Computed values

formula	symmetry	system	method	remark	εs
NaLi2VO4	I-42m	-	r2SCAN	-	7.5
CsKSb2SSe3	P1, No. 1	(001) in-plane biaxial strain of -2.25%, no out-of-plane cell relaxation	r2SCAN	-	16.2
BeAl2SiN4	I-42m	-	PBEsol	-	8.9
Bi2In2S5O	P1, No. 1	-	r2SCAN	-	39.9
CdPb3Se2STe	Cm, No. 8	-	PBEsol	doubtful	30.2
Li2GaBTe4	I-4, No. 82	-	r2SCAN	-	9.0
CdMg3S2Te2	Pm, No. 6	-	PBEsol	doubtful	8.5
Ca2SF2	P-3m1	+3% shear strain between [0001] and [1-100]	r2SCAN	-	8.7